DFT results

hexagonal boron nitride, uniaxial strain ∥ [1-100]: +1.6%, transverse dimensions constant; GFN1-xTB (tight binding); electron effective mass: 0.72 mₑ
Mo1 Te4 W1, ultrathin sheet; PBEsol; WF: 4.45 eV